DFT results

* Cs2WSBr5 in I4mm: TM (remark: doubtful: the average over energy may be far from the value at the Fermi level itself, and can even change the other way) DOS within ~0.4 eV of E_F 0.409 states/eV per atom
* triclinic C3Hf5O2Zr in P1: HSE DOS within ~0.4 eV of E_F 0.229 states/eV per atom, E_mix (ref. Zr6C3O2 and Hf6C3O2, both C2/m) -2.556 meV per atom
* ScPd14Ag in P4/mmm, neutral Pd vacancy (site 2 of 5), 32-atom cell: HSE03 DOS within ~0.4 eV of E_F 0.874 states/eV per atom
* monoclinic Co2GeMoSi2Ti3 in Pm: r2SCAN+rVV10 DOS within ~0.4 eV of E_F 0.529 states/eV per atom
* monoclinic S5SeSn4Te2 in Pm, S-site P (site 3 of 5), 1/10 substitution: r2SCAN+D3(BJ) DOS within ~0.4 eV of E_F 0.188 states/eV per atom
* tetragonal Pd4RuTi3 in P4/mmm: r2SCAN+SOC DOS within ~0.4 eV of E_F 0.505 states/eV per atom
* hexagonal AlC2Ta2Zr in P63/mmc, Zr-site Nb, 1/8 substitution: MS0 DOS within ~0.4 eV of E_F 0.284 states/eV per atom
* Mg6RhAg2 in P-3m1, neutral Ag-on-Mg antisite (next to 4 Ag, 7 Mg and 3 Rh), 36-atom cell: r2SCAN+D3(BJ) DOS within ~0.4 eV of E_F 0.348 states/eV per atom
* tetragonal BrClI4Rb2W in I4mm: mBEEF DOS within ~0.4 eV of E_F 0.830 states/eV per atom
* tetragonal FeNi5PdPt in P4/mmm: GAM DOS within ~0.4 eV of E_F 1.090 states/eV per atom, spin polarization P close to the Fermi level -64.82 %, maximum atom-resolved spin moment 3.052 μB
* monoclinic Sc4Zr in C2/m: AM05 DOS within ~0.4 eV of E_F 1.585 states/eV per atom
* Ta2NiAl3 in R-3m, Cu substituting for Ni, 1 in 4: GGA-PBEsol DOS within ~0.4 eV of E_F 0.496 states/eV per atom
* tetragonal MoPd2Pt12V in I4/mmm: rev-vdW-DF2 DOS within ~0.4 eV of E_F 1.070 states/eV per atom
* tetragonal Mo4V3W in P4/mmm: HSE03 DOS within ~0.4 eV of E_F 0.527 states/eV per atom
* orthorhombic Co6Fe5Si in Immm, neutral Fe-site vacancy (site 2 of 3), simulation box of 24 atoms: WC DOS within ~0.4 eV of E_F 0.600 states/eV per atom, spin polarization P close to the Fermi level -34.00 %, total magnetic moment per cell 42.9 μB, maximum atom-resolved spin moment 2.867 μB
* monoclinic In2LaNi4Pr in C2/m: GGA-PBEsol DOS within ~0.4 eV of E_F 1.364 states/eV per atom, spin polarization P close to the Fermi level 55.91 %, maximum atom-resolved spin moment 1.857 μB, E_mix (ref. PrNi2In and LaNi2In, both Pmma) 3.287 meV per atom
* tetragonal B2BaCo2 in I4/mmm, neutral C interstitial defect, simulation box of 25 atoms: GGA-PBEsol DOS within ~0.4 eV of E_F 0.468 states/eV per atom
* TaW6Mo in P4/mmm, Hf substituting for Ta, 1 in 4: r2SCAN+SOC DOS within ~0.4 eV of E_F 0.369 states/eV per atom
* monoclinic AgMnO2 in C2/m, neutral O-site vacancy, simulation box of 36 atoms: GGA-PBEsol (remark: not the ground state; doubtful: the moment doesn't fit the electron count, so bands are partly filled on this k-mesh) DOS within ~0.4 eV of E_F 0.434 states/eV per atom, spin polarization P close to the Fermi level -32.26 %, total magnetic moment per cell 31.62 μB, maximum atom-resolved spin moment 3.348 μB
* CuIr3In8 in Pm-3m: r2SCAN+D3(BJ)-ATM+SOC DOS within ~0.4 eV of E_F 0.451 states/eV per atom, E_mix (ref. IrIn2 and CuIn2, both Fm-3m) -2.575 meV per atom
* cubic B2Cu5Pd5 in F-43m, B-site Ga, 1/4 substitution: HISS DOS within ~0.4 eV of E_F 0.206 states/eV per atom
* cubic LiO6RuSr2 in Fm-3m: GGA-PBEsol DOS within ~0.4 eV of E_F 0.469 states/eV per atom
* trigonal S3Zr2 in P-31c, neutral Zr self-interstitial, simulation box of 40 atoms: HSE DOS within ~0.4 eV of E_F 0.417 states/eV per atom
* La2GaSi3 in Fmmm, K substituting for La (next to 4 Ga and 8 Si), 25% K: HISS+SOC DOS within ~0.4 eV of E_F 0.368 states/eV per atom